DFT results

| Formula | System | Theory | Remark | ⟨a_iso(¹H)⟩ over 34 sites [MHz] | Minimum isotropic ¹H hyperfine coupling constant over 34 sites [MHz] | Maximum isotropic ¹H hyperfine coupling constant over 34 sites [MHz] | 1σ scatter of the ¹H Fermi contact coupling over 34 sites [MHz] | ¹H A_iso, averaged over the 6 sites where it is bonded to 1 Ga and 1 Zn [MHz] |
|---|---|---|---|---|---|---|---|---|
| InGaZnO4 in the amorphous phase | H that isn't a hydroxyl's at an O vacancy holding one H (charge 0; with one electron trapped on metals) | r²SCAN | not checked against measurements; a learned potential made the glass; such forms are almost never the stable ones; most sites may ionize in a larger cell; some sites aren't minima in HSE06; some sites ionize in HSE06; some sites have a separate and much higher structure than the next lower charge's | 78 | 4.0 | 278 | 77 | 80 |